Computed values

Ir8Cu (I4/mmm), (100) surface, 12.1 Å film by r²SCAN => density of states within about 0.2 eV of the Fermi level 1.298 states/eV per atom
Mg4La2PtPd (Amm2, #38) by PBEsol => density of states within about 0.2 eV of the Fermi level 0.564 states/eV per atom, shear modulus (Hill average) 28.86 GPa, Young's modulus (Hill average) 74.96 GPa, Poisson's ratio (Hill average) 0.299, longitudinal speed of sound in a polycrystal 4.052 km/s, transverse speed of sound in a polycrystal 2.171 km/s
Ag3CuAl3 (I4mm, #107), (110) face, 4.2 Å thick film by PBEsol (remark: doubtful) => density of states within about 0.2 eV of the Fermi level 0.302 states/eV per atom
Rh5AgIn4 (P4/mmm, #123) by SG4 => density of states within about 0.2 eV of the Fermi level 0.384 states/eV per atom
Co2Al3 (R-3m, #166), (10-11) face, 4.7 Å thick film by PBEsol => density of states within about 0.2 eV of the Fermi level 0.700 states/eV per atom, largest spin moment on one atom 1.393 μB
Sr2GdO4 (Pbam, #55), (010) face, 5.0 Å thick film by PBEsol => density of states within about 0.2 eV of the Fermi level 0.514 states/eV per atom, spin polarisation near the Fermi level 99.66 %, largest spin moment on one atom 6.622 μB
ScTi2N3 (Immm, #71), (010) face, 6.4 Å thick film by r²SCAN => density of states within about 0.2 eV of the Fermi level 0.375 states/eV per atom
Sr4In2Ga, (10-11) film, about 14 Å thick (on the ordered crystal's own axes) by r²SCAN => density of states within about 0.2 eV of the Fermi level 0.958 states/eV per atom
Zr2MoCu, (110) slab, roughly 7 Å in thickness, outermost Cu sites occupied by Au by r²SCAN => density of states within about 0.2 eV of the Fermi level 0.960 states/eV per atom
Mg2Pd5Al (Pbam), (100) surface, 5.4 Å film by PBEsol => density of states within about 0.2 eV of the Fermi level 0.392 states/eV per atom
Sc2Pt4AlGe (Amm2, #38), (010) face, 3.5 Å thick film by HSE06 (remark: doubtful) => density of states within about 0.2 eV of the Fermi level 0.394 states/eV per atom
U2PN2 (P-3m1, #164) by PBEsol => density of states within about 0.2 eV of the Fermi level 1.747 states/eV per atom, spin polarisation near the Fermi level 37.92 %, largest spin moment on one atom 0.505 μB [measured: ordered moment 1.7 μB (for U, 4.2 K)]
V4Pt5Au (P4/mmm, #123), (101) face, 10.7 Å thick film by PBEsol => density of states within about 0.2 eV of the Fermi level 0.964 states/eV per atom, spin polarisation near the Fermi level 5.25 %, largest spin moment on one atom 0.933 μB
SrCoRuGe2 (I-4m2, #119) by PBEsol+SOC => density of states within about 0.2 eV of the Fermi level 0.518 states/eV per atom
LuIrSn (P-62m, #189), (10-10) face, 19.3 Å thick film by HSE06 (remark: doubtful) => density of states within about 0.2 eV of the Fermi level 0.510 states/eV per atom
SrNiSi2, (11-20) slab, slab thickness of about 10 Å, indexed in the ordered cell, Ni atoms nearest the surface replaced with Pd by vdW-DF2 (remark: doubtful) => density of states within about 0.2 eV of the Fermi level 0.386 states/eV per atom
RhAuCuZn (F-43m), (110) surface, 4.3 Å film by r²SCAN => density of states within about 0.2 eV of the Fermi level 0.496 states/eV per atom
ZrNiAuAl, (10-10) slab, roughly 11 Å in thickness, outermost Au sites occupied by Zn by r²SCAN => density of states within about 0.2 eV of the Fermi level 0.526 states/eV per atom
MgSc3Ru2 (P4/mmm, #123) by WC (remark: doubtful) => density of states within about 0.2 eV of the Fermi level 0.640 states/eV per atom
Fe5PtPdNi3 (Amm2, #38), (010) face, 3.6 Å thick film by PBEsol => density of states within about 0.2 eV of the Fermi level 0.954 states/eV per atom, largest spin moment on one atom 3.014 μB
Ni2Cu (I41/amd, #141), (001) face, 5.2 Å thick film by HSE06 => density of states within about 0.2 eV of the Fermi level 0.204 states/eV per atom, spin polarisation near the Fermi level 0.38 %, largest spin moment on one atom 0.929 μB
NbMo4Cr (P4/mmm, #123), (110) face, 8.8 Å thick film by PBEsol => density of states within about 0.2 eV of the Fermi level 0.870 states/eV per atom
fcc metallic rhodium by PBEsol => density of states within about 0.2 eV of the Fermi level 1.290 states/eV per atom, mean Fermi velocity 6.150 10⁵ m/s
Cu8P (I4/mmm, #139), (100) face, 15.1 Å thick film by vdW-DF2 => density of states within about 0.2 eV of the Fermi level 0.326 states/eV per atom